Calculated properties

Crystal & Symmetry & Case & Theory & Remark & Result \\
\hline
ZrNb$_3$V$_8$ & P3m1, trigonal & neutral Nb vacancy (Vac$_\text{Nb}$) (next to 4 Nb and 12 V), 36-atom simulation cell & MVS & - & density of states within about 0.4 eV of the Fermi level 1.208 states/eV per atom \\
Ti$_3$Cu$_2$Al$_4$ & C2/m, monoclinic & (001) surface, d$_{slab}$ = 13.5 Å & DFT-LDA & doubtful: it includes the strain energy of another functional's geometry & surface energy 2.0 J/m2 \\
Cd$_4$HgSeTe$_4$ & Cm, monoclinic & - & DFT (r2SCAN) & - & lattice constant a 7.939 Å; lattice constant b 4.583 Å; lattice constant c 18.85 Å \\
wurtzite-derived Zn$_2$PN$_3$ & - & Sb replacing P (Sb$_\text{P}$), 25% Sb doping & hybrid DFT (HSE06) & - & lattice constant a 9.525 Å; lattice constant b 5.522 Å; lattice constant c 5.057 Å; mean distance from the doped site to its 4 nearest neighbours 1.953 Å; change in volume per atom 5.770 % \\